DFT results

YPtCd2 [Cmcm] by DFT-r2SCAN → mass per unit volume 9.73 g/cm3, energy relative to competing phases 15 meV per atom, cohesive energy E_c 3.70 eV/atom, density of states at the Fermi energy 0.40 per eV per atom
tetragonal CsNiO₂ [I-42d] by r²SCAN+U → mass per unit volume 5.27 g/cm3
tetragonal TlCuF₃ [P4/mmm] by DFT-r2SCAN → mass per unit volume 7.80 g/cm3, energy relative to competing phases 36 meV per atom, cohesive energy E_c 3.60 eV/atom
monoclinic Cr₃F₇ [C2/c] by r²SCAN+U → mass per unit volume 3.29 g/cm3, energy relative to competing phases 26 meV per atom
hexagonal LaCuSi [P-6m2] by DFT-r2SCAN → mass per unit volume 5.96 g/cm3, energy relative to competing phases 12 meV per atom, cohesive energy E_c 4.82 eV/atom, density of states at the Fermi energy 0.51 per eV per atom
tetragonal dicalcium hexaborate [P4bm] by DFT-r2SCAN → mass per unit volume 3.23 g/cm3, energy relative to competing phases 140 meV per atom, cohesive energy E_c 6.54 eV/atom
orthorhombic NbWB₂ [Amm2] by DFT-PBE → mass per unit volume 11.33 g/cm3, energy relative to competing phases -15 meV per atom, cohesive energy E_c 7.58 eV/atom, density of states at the Fermi energy 0.39 per eV per atom
rhombohedral ordered Tl₂Te₀.₂₅Se₀.₇₅ [R-3m] by DFT-PBE → mass per unit volume 6.85 g/cm3, energy relative to competing phases 21 meV per atom, cohesive energy E_c 2.53 eV/atom
rhombohedral Eu₂ZnTiO₆ [R3] by DFT-r2SCAN → mass per unit volume 7.07 g/cm3, cohesive energy E_c 5.65 eV/atom
cubic GdMgPtPb [F-43m] by r²SCAN+rVV10 → mass per unit volume 11.09 g/cm3, cohesive energy E_c 4.45 eV/atom, density of states at the Fermi energy 0.337 per eV per atom
triclinic Ca₂Fe₃O₈ [P-1] by r²SCAN+U → mass per unit volume 3.97 g/cm3, energy relative to competing phases 40 meV per atom
cubic BaIr₄P₁₂ [Im-3] by DFT-PBE → mass per unit volume 7.77 g/cm3, energy relative to competing phases 68 meV per atom, cohesive energy E_c 4.96 eV/atom, density of states at the Fermi energy 0.39 per eV per atom